First-principles data

Calculations on hexagonal carborundum (space group P63mc, hexagonal) (wurtzite structure, in tension along [10-10], other stresses relaxed) with r2SCAN meta-GGA yield a volume strain ε_V in tension at ε = 15% of 12.5 %, a volume strain ε_V in tension at ε = 17.5% of 15.0 % and a volume strain ε_V in tension at ε = 20% of 17.6 %.